Calculated properties

| compound | symmetry | functional | remark | magnetization M [μB per atom] |
|---|---|---|---|---|
| MgPd2Ga2Sn | R3m | DFT (LDA) | - | 0.00 |
| ThIrSi | I41md | DFT-r2SCAN | - | 0.00 |
| Ca3AlN3 | P63/m | DFT-r2SCAN | - | 0.00 |
| NdRu3B2 | P6/mmm | DFT-r2SCAN | 4f moments left out | 0.00 |
| ThNi | Pnma | DFT-PBE | - | 0.00 |
| LaPtInSn2 | P4/nmm | DFT-PBEsol | - | 0.00 |
| Ce(TeO3)2 | P21/c | DFT-r2SCAN | - | 0.00 |
| Pb2MgMoO6 | R3 | DFT-r2SCAN | - | 0.00 |
| TlPb2O2Cl3 | C2/m | optB86b-vdW | - | 0.00 |
| HgBrCl | Pmmn | HSE06+D3 | - | 0.00 |
| fcc VH2 | - | DFT-PBE | - | 0.00 |
| Ni31Ge6Si6 | P3 | DFT-r2SCAN | - | 0.00 |
| LuZrF7 | P21212 | DFT-r2SCAN | - | 0.00 |
| Hg2(SO3)(SO4) | Pm | DFT-r2SCAN | - | 0.00 |
| K2Pd6Sb | C2/m | DFT-r2SCAN | - | 0.00 |
| Dy2Ni2Al | Immm | DFT-r2SCAN | 4f moments left out | 0.00 |